* L11 NiCu: r²SCAN σ_abs/V for a small spherical nanoparticle in water at λ = 400–700 nm 18 μm²/μm³, σ_abs/V for a small spherical nanoparticle in water at λ = 700–1350 nm 4.4 μm²/μm³
* Ca3Co8B6 (Fmmm, no. 69): r²SCAN worst-axis resistivity scaling figure of merit ρ_0 × λ 22.2 ×10⁻¹⁶ Ω m²
* Sr2MgCl6 (P2_1/c, no. 14): r2SCAN+rVV10 absolute value of the nuclear quadrupole coupling constant of magnesium 3.19 MHz, highest pure quadrupole resonance frequency of magnesium 0.848 MHz
* Mg3Ag2Ga4 (C2/m): r²SCAN modulus of rigidity (G) 23.5 GPa, elastic modulus 63.2 GPa, Poisson's ratio σ 0.34, theoretical density 5.67 g/cc, modulus of hydrostatic compression 63.9 GPa, universal anisotropy index A^U 1.6
* Au2HfIn (P4/mmm, no. 123): r²SCAN unscreened plasma frequency 5.63 eV, Fermi velocity v_F (rms) 7.55 ×10⁵ m/s, product of resistivity and mean free path 12.3 ×10⁻¹⁶ Ω m², smallest principal plasma frequency 4.79 eV, ω_p,max 6.00 eV, ρλ product along the best axis 10.6 ×10⁻¹⁶ Ω m²
* SrLaNiTaO6 (F-43m, no. 216): r2SCAN+U net magnetization 0.00 μB per atom
* Mg2In6Ga (C2/m, no. 12): r²SCAN unscreened plasma frequency 7.29 eV, Fermi velocity v_F (rms) 11.3 ×10⁵ m/s, product of resistivity and mean free path 11.1 ×10⁻¹⁶ Ω m², smallest principal plasma frequency 6.92 eV, ω_p,max 7.59 eV, ρλ product along the best axis 10.7 ×10⁻¹⁶ Ω m²
* BaSr3S4 (P4/mmm, no. 123): r2SCAN+rVV10 cell volume per atom 28.7 Å^3/atom
* V2MnFe (Fm-3m, no. 225): r²SCAN unscreened plasma frequency 4.56 eV, Fermi velocity v_F (rms) 5.19 ×10⁵ m/s, product of resistivity and mean free path 12.9 ×10⁻¹⁶ Ω m², current spin polarisation P 86 %
* CaNi4Si6 (I-42m): r²SCAN unscreened plasma frequency 4.11 eV, Fermi velocity v_F (rms) 5.49 ×10⁵ m/s, product of resistivity and mean free path 17.1 ×10⁻¹⁶ Ω m², smallest principal plasma frequency 3.04 eV, ω_p,max 4.55 eV, ρλ product along the best axis 14.4 ×10⁻¹⁶ Ω m²
* NiPd4Ag (P4/mmm): r²SCAN lightness (L*) 85, a* value 0.00, CIELAB yellow-blue coordinate b* 4, CIE 1976 a,b chroma 4
* SrYAgS3 (Pnma): r²SCAN average partial charge on silver by Bader partitioning 0.21 e, average partial charge on strontium by Bader partitioning 1.57 e, average partial charge on yttrium by Bader partitioning 2.02 e, average partial charge on sulfur by Bader partitioning -1.26 e